First-principles data

* CaLuCuSe3 (space group Cmcm): DFT-HSE06 formation energy -1.67 eV/atom
* triclinic Pb₃WO₆ (space group P1): DFT-r2SCAN formation energy -1.69 eV/atom
* Mn3O2(SO4)2 (space group P21/c): DFT-r2SCAN formation energy -1.72 eV/atom
* tetragonal Hf₄NiPt (space group P4/nbm): DFT-PBE formation energy -0.55 eV/atom
* trigonal Lu₂Hf₂S₃ (space group P3̄m1), spin-restricted: DFT-PBE formation energy -1.36 eV/atom
* PdCd (space group P4/mmm): DFT-r2SCAN formation energy -0.46 eV/atom
* hexagonal LiSnF₃ (space group P6₃mc): rev-vdW-DF2 formation energy -2.63 eV/atom
* cubic potassium hexabromopalladate(IV): r2SCAN+rVV10 formation energy -1.11 eV/atom
* tetragonal BaCuTeF (space group P4/nmm): r2SCAN+rVV10 formation energy -2.16 eV/atom
* IrAu4Zn5 (space group P4mm): DFT-r2SCAN formation energy -0.21 eV/atom
* hexagonal Zr₄Al₃ (space group P6/mmm): DFT-PBE formation energy -0.46 eV/atom
* rhombohedral KBaBr₃ (space group R3̄): r2SCAN+rVV10 formation energy -2.24 eV/atom